Computed values

Within HSE06, As1 Li1 O3 (R3c) is found to have an enthalpy of formation of -1.46 eV/atom. Within HSE06, Ca1 Cs2 F4 (I4/mmm) is found to have a computed min. direct gap of 8.47 eV. Within r2SCAN, Si2 Tc1 Y1 (Cmcm) (remark: the magnetic order is undecided) is found to have a maximum local moment m_max of 0.30 μB, a saturation magnetization of 0.05 T, a Fermi-level spin polarization magnitude of 25 % and a FM stabilisation energy against the most favourable competing order of 0.0 meV per magnetic atom. Within r2SCAN, K7 Na1 (Fm-3m) is found to have an enthalpy of formation of 0.02 eV/atom.